Calculations on the band of the antisymmetric Mo-O stretch of O bonded to Mo (mixed with the bend of NH bonded to three Al; one mode per cell) at the reacting site after the step O-H* + MoO2Cl2 → O-MoO2Cl* + HCl on AlN(10-10) fully covered with Al–OH and N–H groups (one adsorbate per top-layer Al or N) (cell area 0.9 nm²) with PBEsol (remark: not checked against measurements; the product may have lower forms) yield an I_IR per cell (E ⊥ surface) of 130 km/mol.
With HSE06, we obtain for an interstitial F atom next to a substitutional S impurity (F_i–S_Ge) in diamond-cubic Ge [Fd-3m, No. 227] (charge-state-specific ground-state geometry) a formation enthalpy change ΔH_f of the defect (q = +1, E_F = E_VBM) at -1.5% hydrostatic volumetric strain of 83 meV, a formation enthalpy change ΔH_f of the defect (q = +1, E_F = E_VBM) at +1.5% hydrostatic volumetric strain of -83 meV, a formation energy shift for q = +1 at E_F = E_V under -2% in-plane biaxial strain on (001), energetically preferred orientation of 233 meV, a formation energy shift for q = +1 at E_F = E_V under +2% in-plane biaxial strain on (001), energetically preferred orientation of 23 meV, an E_form(ε = -1%) − E_form(ε = 0), uniaxial σ ∥ [110], q = +1, E_F = E_V, lowest-energy orientation of 87 meV and an E_form(ε = +1%) − E_form(ε = 0), uniaxial σ ∥ [110], q = +1, E_F = E_V, lowest-energy orientation of -9 meV.
With r2SCAN, we obtain for an O atom (bonded to 2 Ga and 1 Zn; 2.96 Å from the defect) at an O vacancy (charge 0; the missing O was bonded to 2 Ga and 1 Zn; nearest metals Zn at 1.4 Å, Ga at 1.7 Å, Ga at 3.0 Å, Ga at 3.1 Å and Ga at 3.4 Å) in amorphous Ga-Zn oxide (Ga:Zn = 1:1) (remark: not checked against measurements; a learned potential made the glass; with the core hole its sign may differ) an initial-state ΔBE(O 1s) vs. the O mean in the defect-free film of 0.18 eV and an initial-state contribution to the O 1s binding energy shift, referenced to the same atom with no defect present of -0.14 eV.
Calculations on the Si_2Ge≡Ge• dangling bond with added F, near the SiO2/relaxed Si0.5Ge0.5(001) interface (located in Si0.5Ge0.5, interface 1 at a distance of 0.9 Å) with HSE06 (remark: one site in one model) yield a net magnetic moment (spin only) in charge state 0 of 0.00 Bohr magnetons, a length of the shortest bond formed by the F atom, with Ge, charge state 0 of 1.768 Å and a net atomic charge on the F atom from IAO population analysis, charge state 0 of -0.54 e.
With transition-state theory on RPBE//r2SCAN+rVV10, we obtain for the reaction O-H* + O-BH2* → (O)2BH* + H2 (later ligand exchange; following O-H* + BH3 → O-BH2* + H2; the grafted B is bonded to one O and one OH of the surface) on amorphous SiO2 with 4.1 OH per nm² (1.45 nm² cell) (remark: r2SCAN+rVV10 missed its lab check on barriers; one patch of a glass that a learned potential made) a log₁₀(k/s⁻¹) for barrier crossing at 100 °C of 3.1, a log₁₀(k/s⁻¹) for barrier crossing at 200 °C of 5.2, a log₁₀(k/s⁻¹) for barrier crossing at 300 °C of 6.5 and a log₁₀(k/s⁻¹) for barrier crossing at 400 °C of 7.5.
Calculations on S_i diffusion in Ni2Si [Pnma, No. 62] (highest-energy transition state of 3D migration, S with 5 Ni and 2 Si neighbors, host Ni off-site) with r2SCAN yield a QTAIM atomic charge q(S) of -0.91 e and a Bader atomic volume of sulfur of 13.1 Å³.
Calculations on Co2PdTa4Se12 [C2/m, No. 12] (after r2SCAN structural relaxation, unit cell with b < a < c) with PBEsol + Boltzmann transport with a constant mean free path (remark: the same calculation in r2SCAN missed its lab check; without dispersion, so weakly bound layers or chains may lie too far apart; its Fermi surface is small, so slight doping could change this greatly; may not be converged; so anisotropic that a polycrystal's value can lie far from the mean; numerically unsure, as it hardly conducts in one direction) yield an apparent carrier density 1/(e·abs(⟨R_H⟩)) at 295 K of 0.0467 ×10²² cm⁻³.
Calculations on the H-transfer step from adsorbed CH2CCH(CH2)O to the Rh(100) surface, CH2CCH(CH2)O* → CH2CH(O)CCH* + H* with harmonic transition-state theory on rev-vdW-DF2 (remark: this method missed its lab check on barriers) yield a decadic logarithm of the forward rate coefficient in s⁻¹ at 200 °C of 11.3, a decadic logarithm of the forward rate coefficient in s⁻¹ at 300 °C of 11.6, a decadic logarithm of the forward rate coefficient in s⁻¹ at 400 °C of 11.8 and a log10 of the site-normalized backward rate constant in s⁻¹ at unit coverages, 300 °C of 7.0.
With RPBE ΔSCF on r2SCAN+rVV10 geometries, we obtain for a Si atom (bonded to H and N, and to 3 Ru of the surface) of intact adsorbed SiH3(NMe2) on H_fcc/Ru(0001) at θ_H = 1 (areal coverage of 0.99 per square nanometer) (remark: its lab check passed, but had no case like this) a Si 2p3/2 BE (vs. E_F, one-point calibration to experiment) of 100.46 eV.
Calculations on off-center N_Si in Ru2Si [Pnma, No. 62] with r2SCAN + defect scattering theory (remark: not checked against measurements) yield a Δρ_0,avg/c in the dilute limit of 28.3 μΩ cm per at.%, a residual resistivity increase per at.% of defects along [100], dilute limit of 36.1 μΩ cm per at.%, a b-axis residual resistivity per atomic percent in the dilute limit of 16.1 μΩ cm per at.% and a Δρ_0,c per at.% in the dilute limit of 32.9 μΩ cm per at.%.
With LAK on r2SCAN geometries, we obtain for an In atom (bonded to 6 O; 3.28 Å from the defect) at interstitial H (charge +1; as a hydroxyl; nearest metals Zn at 2.3 Å, Zn at 2.3 Å, In at 2.5 Å, In at 2.6 Å and In at 2.7 Å) in amorphous ternary oxide containing indium and zinc in a mole ratio of 5 to 1 (remark: such values missed their lab check, which had only other elements; a learned potential made the glass) a ¹¹⁵In quadrupolar coupling constant C_Q of -147 MHz.
Calculations on the reaction ZrCp2* → Zr(cyclo[CCHCHCHCH])(Cp)* + H* on Al-terminated D023-ZrAl3(110) with harmonic transition-state theory on r2SCAN+rVV10//rev-vdW-DF2 (remark: the same calculation in rev-vdW-DF2 missed its lab check on barriers; an adsorbate's ring lies on the surface, and has nearly left its metal) yield a log10 of the site-normalized backward rate constant in s⁻¹ at unit coverages, 300 °C of 0.9.
With ωB97M-V//ωB97X-D3(BJ), we obtain for the gas-phase dissociation In(OH)(Me-amd)2⁺ → In(OH)(Me-amd) + Me-amd⁺ (rearranged) (Me-amd: N,N'-dimethylacetamidinato) (remark: not checked against measurements) an energy change on dissociation at 0 K of 4.47 eV.
With RPBE, we obtain for Cl diffusion along the coincidence interface of Ir(111) with bcc Ta(110) (matched at 6:5 surface cells, rotated by 19.5°, Ta strained by 0.8% and -1.3%) (remark: the same calculation in r2SCAN missed its lab check; an idealized interface; metastable, as the host can rebuild around the defect) a vacancy-mediated migration barrier of substitutional Cl on Ir sites along [-101], as an Cl–vacancy pair of 2.69 eV and a vacancy-mediated migration barrier of substitutional Cl on Ir sites along [1-21], as an Cl–vacancy pair of 2.93 eV.
With DD-PBE0 on r2SCAN geometries, we obtain for an excess Be atom dissolved in fluorosilicate glass (SiOF) at 7% F (averaged over cells with only the lowest-energy site of each counted) (remark: not checked against measurements; the glass is a bond-switching model) a trap level E_t − E_v (2+/0) of 5.81 eV.
With binary-encounter-Bethe (BEB) theory on G0W0 levels//ωB97X-D3(BJ), we obtain for gaseous TiOBr2 (name: dibromooxotitanium) (remark: not checked against measurements) a maximum total electron ionization cross section σ_max of 13.1 Å² and an electron energy at the ionization cross section maximum of 68 eV.